Computed values

Within r2SCAN+rVV10, Y6AuTe2 [Pnma] is found to have an average net Bader charge per Y atom of 1.03 e, an average net Bader charge per Au atom of -2.82 e and an average net Bader charge per Te atom of -1.67 e.

Zr4SbAsP2 [P-6m2] was studied in r2SCAN, where its interband part of Im ε(ω) at a photon energy of 3 eV equals 13 and its interband part of Im ε(ω) at a photon energy of 5 eV equals 9.1.

Within r2SCAN+rVV10, monoclinic Cs2CuPuI6 [C2/m, no. 12] is found to have a magnetization M of 0.00 μ_B/atom.

Within r2SCAN+rVV10, triclinic C14H14CuN4O8 [P-1, no. 2] is found to have a convex hull distance ΔE_hull of 216 meV per atom, a cohesive energy Ec of 4.98 eV atom⁻¹ and a density ρ of 1.99 g/cm³.

tetragonal La2TiIr3Ge4 [P-4m2, no. 115] was studied in r2SCAN, where its 5d orbital population per Ir atom (occupied states) equals 8.1, its centre of gravity of the occupied Ir 5d states with respect to the Fermi energy equals -2.83 eV, its 4s orbital population per Ge atom (occupied states) equals 1.4, its centre of gravity of the occupied Ge 4s states with respect to the Fermi energy equals -9.13 eV, its 4p orbital population per Ge atom (occupied states) equals 2.9 and its centre of gravity of the occupied Ge 4p states with respect to the Fermi energy equals -3.46 eV.

monoclinic Cu2Zn7Ga2 [C2/m, no. 12] was studied in r2SCAN, where its C_abs/V of a small sphere in water (400–700 nm) equals 6.3 μm²/μm³ and its C_abs/V of a small sphere in water (700–1350 nm) equals 2.1 μm²/μm³.

Within r2SCAN, orthorhombic AcNiZn2 [Cmcm, no. 63] is found to have a 3d orbital population per Zn atom (occupied states) of 9.9 and a centre of gravity of the occupied Zn 3d states with respect to the Fermi energy of -7.33 eV.

monoclinic AgInGa2 [C2/m, no. 12] was studied in r2SCAN, where its worst-axis ρ0λ equals 11.3 ×10⁻¹⁶ Ω m².

tetragonal Pd5AgAs [P4/mmm, no. 123] was studied in r2SCAN, where its compression modulus equals 153 GPa.

Within r2SCAN+rVV10, C10H22O2 [P21/c] is found to have a convex hull distance ΔE_hull of 69 meV per atom, a cohesive energy Ec of 4.24 eV atom⁻¹ and a density ρ of 1.20 g/cm³.

Within r2SCAN, hexagonal Hf2GaN [P63/mmc, no. 194] is found to have an unscreened plasma energy of the conduction electrons of 4.45 eV, a smallest eigenvalue of the unscreened plasma frequency tensor of 4.02 eV, a lowest volume plasmon energy Ep of 15.61 eV, an αs (opaque sample) of 45 %, a T_lum (film thickness 10 nm) of 20 % and a hyperbolic window width of 0.00 eV.

Within r2SCAN, tetragonal LaNiRhGe2 [I-4m2, no. 119] is found to have an average interband dielectric loss factor ε″ over the 800–2500 nm band of 24.

Within r2SCAN+rVV10, Ba7I2Cl12 [P-6] is found to have an average atomic basin volume of barium from Bader analysis of 26.2 Å3, an average atomic basin volume of iodine from Bader analysis of 51.6 Å3 and an average atomic basin volume of chlorine from Bader analysis of 30.1 Å3.

Within r2SCAN, monoclinic Sc8Sn2Te [C2/m, no. 12] is found to have a number of electrons outside the atoms per formula unit of 0.71.

SrZn2AlSi [Imm2] was studied in r2SCAN, where its Zn–Si nearest-neighbor distance equals 2.50 angstrom, its first-neighbor distance r(Zn–Zn) equals 2.57 angstrom, its Al–Si nearest-neighbor distance equals 2.59 angstrom and its Sr–Si nearest-neighbor distance equals 3.22 angstrom.

Within r2SCAN, tetragonal Mg5In4Sn [P4/mmm, no. 123] is found to have an unscreened plasma energy of the conduction electrons of 8.84 eV, a smallest eigenvalue of the unscreened plasma frequency tensor of 7.27 eV, a lowest volume plasmon energy Ep of 11.78 eV, a localized surface plasmon resonance quality factor −ε1/ε2 at 633 nm of 0.72, an αs (opaque sample) of 17 % and a T_lum (film thickness 10 nm) of 12 %.